r2SCAN+U predicts that FeSr2F6 (P21/c, No. 14) has a dE_g/dP of -3.4 meV/GPa, a calculated band gap volume deformation potential of 0.13 eV, a calculated V(∂Eg^dir/∂V) of 0.14 eV, a logarithmic derivative of the magnetic moment with respect to volume of -0.02 and a B of 39.1 GPa.
r2SCAN+rVV10 predicts that C10H4F2 (P21/c, No. 14) has a dE_g/dP of -88.1 meV/GPa, a calculated band gap volume deformation potential of 1.07 eV, a calculated V(∂Eg^dir/∂V) of 1.07 eV and a B of 12.1 GPa.
r²SCAN gives MgCu2F6 (Pnnm, No. 58) a dE_g/dP of -50.2 meV/GPa, a calculated band gap volume deformation potential of 2.60 eV, a calculated V(∂Eg^dir/∂V) of 2.50 eV, a logarithmic derivative of the magnetic moment with respect to volume of 0.02 and a B of 51.7 GPa.
r²SCAN gives BiAgSr3O6 (R-3c, No. 167) a dE_g/dP of 18.2 meV/GPa, a calculated band gap volume deformation potential of -1.64 eV, a calculated V(∂Eg^dir/∂V) of -2.46 eV and a B of 90.6 GPa.
r2SCAN+rVV10 predicts that germanium diarsenide (Pbam, No. 55) has a dE_g/dP of -114 meV/GPa, a calculated band gap volume deformation potential of 2.51 eV, a calculated V(∂Eg^dir/∂V) of 1.77 eV and a B of 21.9 GPa.
r²SCAN predicts that Mo4LaNa5O16 (I41/a, No. 88) has a dE_g/dP of 1.4 meV/GPa, a calculated band gap volume deformation potential of -0.07 eV, a calculated V(∂Eg^dir/∂V) of -0.07 eV and a B of 51.5 GPa.
r2SCAN+rVV10 predicts that Y3Ag3ZrTe8 (R-3m) has a dE_g/dP of -56.2 meV/GPa, a calculated band gap volume deformation potential of 2.64 eV, a calculated V(∂Eg^dir/∂V) of 2.30 eV and a B of 47.1 GPa.
r²SCAN gives AgInO5S (C2/c, No. 15) a dE_g/dP of 31.5 meV/GPa, a calculated band gap volume deformation potential of -2.07 eV, a calculated V(∂Eg^dir/∂V) of -1.49 eV and a B of 65.7 GPa.
r²SCAN predicts that Au2CuF12 (C2/c, No. 15) has a dE_g/dP of -27.7 meV/GPa, a calculated band gap volume deformation potential of 0.93 eV, a calculated V(∂Eg^dir/∂V) of 0.97 eV, a logarithmic derivative of the magnetic moment with respect to volume of -0.18 and a B of 33.4 GPa.
r²SCAN predicts that BiAg2YS4 (P2/m, No. 10) has a dE_g/dP of -30.7 meV/GPa, a calculated band gap volume deformation potential of 2.03 eV, a calculated V(∂Eg^dir/∂V) of 0.25 eV and a B of 66.0 GPa.
r²SCAN predicts that NASICON-type calcium titanium phosphate has a dE_g/dP of 61.6 meV/GPa, a calculated band gap volume deformation potential of -4.07 eV, a calculated V(∂Eg^dir/∂V) of -4.08 eV and a B of 66.1 GPa.
r²SCAN gives aluminium tantalate (I41/a, No. 88) a dE_g/dP of 6.4 meV/GPa, a calculated band gap volume deformation potential of -1.63 eV, a calculated V(∂Eg^dir/∂V) of -0.89 eV and a B of 253 GPa.